DFT results

HSE06 run on YAc(AsO4)2 (I-4) finished: calculated direct band gap = 5.87 eV, calculated SOC-corrected band gap = 5.79 eV, calculated lowest direct energy gap with spin–orbit effects = 5.79 eV
HSE06 run on monoclinic FrHS3 (P21) finished: calculated direct band gap = 3.01 eV, calculated SOC-corrected band gap = 2.80 eV, calculated lowest direct energy gap with spin–orbit effects = 3.00 eV
r2SCAN+U run on monoclinic BaCd2CoF8 (P2/m) finished: calculated direct band gap = 2.95 eV
GW (G0W0@HSE06) run on monoclinic InAsTe3 (P21/m) finished: calculated direct band gap = 0.54 eV, Z(VBM) = 0.76, quasiparticle renormalization factor Z at the CBM = 0.78
HSE06 run on monoclinic KCu3Cl6 (C2/m) finished: calculated direct band gap = 0.43 eV
HSE06 run on monoclinic Rb2NpSe3 (C2/m) finished: calculated direct band gap = 2.26 eV
HSE06 run on Ce2PaO4Se (P4/mmm) finished: calculated direct band gap = 0.76 eV
HSE06 run on Ag2CuUCl8 (P2/m) finished: calculated direct band gap = 1.12 eV